Compound  Symmetry  Case  Functional  Remark  Result
baddeleyite-type HfO2  -  Ru_i defect, total spin moment of 2 μB in the +4 charge state and 1 μB in the +3 charge state  HISS  an unsure charge correction; the host also self-traps holes; such values missed their lab check  vertical transition energy for radiative hole capture, initial charge state +3 0.31 eV; vertical optical ionization energy, hole to the valence band, initial charge state +4 2.34 eV
monoclinic ZrO2  -  Co_Zr defect, total spin moment of 5 μB in the 0 charge state and 4 μB in the -1 charge state  r²SCAN  the spin is unsure; such energies were too low in their lab check  E_em^vert (e⁻ capture, initial q = 0) 2.87 eV
diamond cubic Si  Fd-3m, cubic  As_Si–C_i, total magnetic moment 0 μB for q = +1 and 1 μB for q = 0, metastable configuration at q = 0  HSE  such energies were too low in their lab check  E_em^vert (e⁻ capture, initial q = +1) 0.33 eV; Franck-Condon photoionization energy for electron release from charge 0 0.53 eV; vertical transition energy for radiative hole capture, initial charge state 0 0.61 eV; vertical optical ionization energy, hole to the valence band, initial charge state +1 0.81 eV
β-Si3N4  P63/m, hexagonal  Nb_Si defect, total spin moment of 0 μB in the +1 charge state and 1 μB in the 0 charge state  r²SCAN  such energies were too low in their lab check  E_em^vert (e⁻ capture, initial q = +1) 2.26 eV; Franck-Condon photoionization energy for electron release from charge 0 3.63 eV; vertical transition energy for radiative hole capture, initial charge state 0 1.36 eV; vertical optical ionization energy, hole to the valence band, initial charge state +1 2.73 eV
4H-SiC  -  Mo_Si defect, quasi-cubic Si site, spin moment 1 μB in charge state +1 and 2 μB in charge state 0  HISS  such values missed their lab check  E_em^vert (e⁻ capture, initial q = +1) 2.01 eV; Franck-Condon photoionization energy for electron release from charge 0 2.75 eV; vertical transition energy for radiative hole capture, initial charge state 0 0.93 eV; vertical optical ionization energy, hole to the valence band, initial charge state +1 1.67 eV
alpha-quartz SiO2  P3221  P on O's site, net spin 1 μB at charge 0 and 0 μB at charge -1  DD-r2SCAN  such values missed their lab check  E_em^vert (e⁻ capture, initial q = 0) 2.81 eV; Franck-Condon photoionization energy for electron release from charge -1 4.86 eV; vertical transition energy for radiative hole capture, initial charge state -1 5.72 eV; vertical optical ionization energy, hole to the valence band, initial charge state 0 7.77 eV